Calculated properties

We ran r2SCAN on Re_C in diamond (carbon) (charge state -1) and found that its Re-C bond length (4 nearest C atoms) is 1.84 Å and its Re–C stretching force constant for the 4 nearest C neighbors is 35.2 eV/Å².